Computed values

GGA-PBEsol predicts that ordered Ba0.5Ca0.5NbO3 (#123) (+0.75% uniaxial strain along [100]) has an E_strain of 0.603 meV atom⁻¹ and a uniaxial stress (+ tensile, − compressive) of 2.031 GPa.